* C2Gd (I4/mmm): DFT (PBEsol) density 7.188 g/cm^3, mean nearest-neighbour distance 1.687 Å, mean nearest-neighbour (NN) distance of gadolinium for a coordination number of 10 2.632 Å; vs experimental value: density 6.939 g/cm³ (X-ray)
* B8CrFeLa2 (Amm2): DFT (r2SCAN) density 6.042 g/cm^3, mean nearest-neighbour distance 1.998 Å, cell parameter a 3.565 Å, b 9.580 Å, lattice parameter c 7.598 Å, mean nearest-neighbour (NN) distance of chromium for a coordination number of 11 2.350 Å
* B8La (P6/mmm): DFT (r2SCAN) density 2.700 g/cm^3, mean nearest-neighbour distance 1.819 Å, cell parameter a 5.845 Å, lattice parameter c 4.686 Å, mean nearest-neighbour (NN) distance of boron for a coordination number of 3 1.687 Å
* As2BeCs4 (R-3m): hybrid DFT (HSE06) density 3.748 g/cm^3, mean nearest-neighbour distance 2.993 Å, cell parameter a 6.223 Å, lattice parameter c 27.37 Å, average nearest-neighbor distance for arsenic atoms 2.079 Å
* Hf3Pb (P63/mmc): DFT (r2SCAN) density 14.03 g/cm^3, mean nearest-neighbour distance 3.114 Å, cell parameter a 6.290 Å, lattice parameter c 5.131 Å, mean nearest-neighbour (NN) distance of lead for a coordination number of 12 3.151 Å
* Nb8Mn3Fe5 (Pm-3m): DFT (r2SCAN) density 8.541 g/cm^3, mean nearest-neighbour distance 2.653 Å, cell parameter a 6.134 Å, mean nearest-neighbour (NN) distance of manganese for a coordination number of 8 2.654 Å, mean nearest-neighbour (NN) distance of iron for a coordination number of 8 2.657 Å
* As2CsF8K (C2): DFT (r2SCAN) density 3.496 g/cm^3, mean nearest-neighbour distance 2.010 Å, cell parameter a 12.31 Å, b 4.574 Å, lattice parameter c 8.221 Å, β (conventional cell) 103.5 °
* Ca6IrPd3Sr4 (P1): DFT (r2SCAN) density 4.104 g/cm^3, mean nearest-neighbour distance 2.989 Å, cell parameter a 6.714 Å, b 8.443 Å, lattice parameter c 8.945 Å, mean nearest-neighbour (NN) distance of iridium for a coordination number of 9 3.216 Å
* AlGa3Mg2Pt4 (Fmm2): DFT (r2SCAN) density 10.61 g/cm^3, mean nearest-neighbour distance 2.583 Å, b 8.578 Å, mean nearest-neighbour (NN) distance of gallium for a coordination number of 4 2.586 Å, mean nearest-neighbour (NN) distance of aluminum for a coordination number of 4 2.575 Å
* Cr2Nb2V3 (C2/m): DFT (r2SCAN) density 7.473 g/cm^3, mean nearest-neighbour distance 2.546 Å, cell parameter a 9.455 Å, b 3.016 Å, lattice parameter c 6.990 Å, β (conventional cell) 99.26 °
* HfBi2Sb (Cmc21): DFT (r2SCAN) density 11.11 g/cm^3, mean nearest-neighbour distance 3.031 Å, cell parameter a 4.086 Å, b 10.75 Å, lattice parameter c 9.774 Å, mean nearest-neighbour (NN) distance of bismuth for a coordination number of 3 3.091 Å
* Cd2K4PbSn (Amm2): DFT (PBEsol) density 3.974 g/cm^3, mean nearest-neighbour distance 3.247 Å, cell parameter a 6.386 Å, b 10.86 Å, lattice parameter c 8.522 Å, mean nearest-neighbour (NN) distance of cadmium for a coordination number of 2 2.811 Å